According to PBEsol on HSE06 geometries, the (Va_Al + C_Al) complex in alpha-aluminum oxide in R-3c (charge -1, spin 1/2, about C1 symmetry, nucleus: Al with 6 O at 1.84 to 1.98 Å, 1.87 Å from the atom with the most spin) (remark: the isotropic part lacks core polarization) has an isotropic ²⁷Al HFCC of -14.6 MHz and a ²⁷Al anisotropic hyperfine constant b (A∥ = a + 2b) of 0.84 MHz.

At the DD-PBE0 on HSE06 geometries level, interstitial N in wurtzite AlN in P63mc (charge +1, spin 1, about Cs symmetry, nucleus: Al with 4 N at 1.84 to 1.89 Å, 1.89 Å from the atom with the most spin, mean of 2 alike) (remark: the isotropic part lacks core polarization) shows an isotropic ²⁷Al HFCC of 21.8 MHz and a ²⁷Al anisotropic hyperfine constant b (A∥ = a + 2b) of 4.45 MHz.